First-principles data

F4 I1 K1 (P2/c) | PBE0 | total magnetic moment per atom: 0.00 μB/atom
As2 Ba1 O8 Sn1 (P321) | DFT (r2SCAN) | ΔHf: -1.86 eV/atom
NbVSi4 (P6422) | DFT (r2SCAN) | ΔHf: -0.46 eV/atom
TlMnO(OH)3 (C2), double counting: following, kelvin: 600 | PBEsol+DMFT at 600 K, paramagnetic | DMFT bandgap Eg in the PM phase: 1.7 eV | maximum persistent local magnetic moment along one axis in the paramagnetic state (DMFT): 2.9 μB | maximum root-mean-square z component of the instantaneous local moment in DMFT: 3.11 μB
YCu3S3 (R-3) | r2SCAN+D4 | cell volume per atom: 17.2 Å³/atom
Sr3ZrAs2S2 (R-3m) | hybrid DFT (HSE06) | total magnetic moment per atom: 0.00 μB/atom
Ba3 Ge1 Se1 (Cmcm) | r2SCAN+rVV10 | calculated E_gap: 0.00 eV
Cu2 Na2 O6 Te1 (C2/m) | DFT (r2SCAN) | ρ: 4.88 g/cm^3 | decomposition energy ΔEd (compound minus competing phases): -14 meV per atom | cohesive energy Ec: 3.94 eV/atom
Mg1 Ni1 Zr1 (P4/mbm) | DFT (r2SCAN) | ΔHf: -0.23 eV/atom
Ba1 Po1 (P6₃/mmc), spin-unpolarized | DFT (r2SCAN) | ρ: 5.01 g/cm^3 | cohesive energy Ec: 3.83 eV/atom; vs lab value: Ba1 Po1 (halite type, Fm-3m): density 6.3 g/cm³
B2 Ca1 Ge1 O6 (C2/c) | DFT (r2SCAN) | ρ: 4.41 g/cm^3 | decomposition energy ΔEd (compound minus competing phases): 102 meV per atom | cohesive energy Ec: 6.04 eV/atom
F10 Mn3 Pd2 (Pbcn) | r2SCAN+U | ρ: 4.74 g/cm^3 | decomposition energy ΔEd (compound minus competing phases): 22 meV per atom
Ba1 Ge6 (R-3c) | DFT (r2SCAN) | ρ: 5.41 g/cm^3 | decomposition energy ΔEd (compound minus competing phases): 142 meV per atom | cohesive energy Ec: 3.74 eV/atom | Fermi-level density of states: 0.25 per eV per atom
Cl3 Hg1 Tl1 (P3₁21) | r2SCAN+rVV10 | cell volume per atom: 28.5 Å³/atom
Br6 Pb1 Th1 (R-3) | hybrid DFT (HSE06) | calculated minimum direct band gap: 4.34 eV
Cl1 Lu1 O1 (Pmmn) | G₀W₀@r2SCAN (with r2SCAN's spin-orbit coupling added) | calculated direct bandgap Eg,dir (G0W0 with SOC): 7.47 eV | calculated Eg,dir − Eg (G0W0+SOC): 0.35 eV